Hf2ScKO6 [Amm2] / r2SCAN / computed lowest direct bandgap 4.193 eV
Sn2Ni3Ag3 [P4mm] / PBEsol / ΔEf 0.0 eV atom⁻¹
Ru2SrPbO6 [Imm2] / PBEsol / computed band-gap energy 0.0 eV
copper antimony ditelluride [R3m] / PBEsol / mean density of states in a window of roughly ±0.2 eV centred on EF 0.444 states/eV per atom / mean Fermi velocity ⟨vF⟩ 4.369 10⁵ m/s
AlCoIrW [P4mm], at the lattice parameters of TiIrCoAl / PBEsol / computed band-gap energy 0.0 eV
ordered Zn0.5Cd0.5Cu2SiSe4 [Pm] / PET-OMat-S+D3(BJ) (machine-learned potential) / B0 69 GPa
CoMnB2 [Pmn21], -1% axial strain in the [100] direction / PET-OMat-S (machine-learned potential) / strain energy Es 0.802 meV/atom / uniaxial stress (tension positive) -3.146 GPa
ordered Sc0.5Ga0.5N [R-3m], at the lattice parameters of ScAlN2 / PBE / electron band mass 0.48 m0
Ni3Co3Mg2C2 [Pmmm] / PBEsol / atomic volume 11 A^3/atom
lead monoselenide, ultrathin sheet / HSE06@PBE / E_vac − E_VBM 4.6 eV
Ir4ZrSc [F-43m] / r2SCAN / computed band-gap energy 0.0 eV
GeSSe, ultrathin sheet / PBEsol (remark: doubtful) / E_vac − EF 5.8 eV
Au3Co3Ru2 [P4mm] / MACE-MPA-0 (machine-learned potential) / atomic volume 15 A^3/atom
monoclinic hafnium(IV) oxide [P21/c], +1.5% axial strain in the [100] direction / PBE / avg. transverse strain εT -0.396 %
tetragonal ZrOS [P4/nmm], +1.5% biaxial strain in the (001) plane, other dimensions held / PBE / electron band mass 0.46 m0
ordered Sc0.5Al0.5N [P4/mmm] / PBE / atomic volume 10 A^3/atom
GaMn3Na2O8 [C2/c] / r2SCAN / total magnetic moment per atom 0.7 μ_B/atom
Sr2TiN2F2 [I4/mmm] / PBE / atomic volume 15 A^3/atom
WTeS, ultrathin sheet / PBE / computed band-gap energy 1.4 eV
ZrMnO3 [R-3] / mBJ / largest local spin magnetic moment μ_spin 4.513 Bohr magnetons
LuScSi2O7 [C2] / SevenNet-l3i5 (machine-learned potential) / atomic volume 12 A^3/atom
AgCu2Ti2 [R3m] / EAM (force field) / Hill shear modulus 32.41 GPa / Young's modulus (Voigt–Reuss–Hill average) 87.83 GPa / elastic stiffness coefficient c11 164.3 GPa / elastic stiffness coefficient c12 79.45 GPa / elastic stiffness coefficient c13 63.03 GPa / elastic stiffness coefficient c33 170.2 GPa
AlIn2Cu3O6 [C2/m] / PBE / electron band mass 0.52 m0
ordered MoS0.5Se1.5 [P3m1], (0001) plane strained biaxially by -1% / HSE06@PBE / computed lowest direct bandgap 1.813 eV